First-principles data

ZrS2 (space group R-3m, rhombohedral) by DFT-LDA -> ΔEf -1.69 eV per atom; vs measured: ZrS2 (hexagonal, P-3m1): formation enthalpy -577.4 kJ/mol (298 K)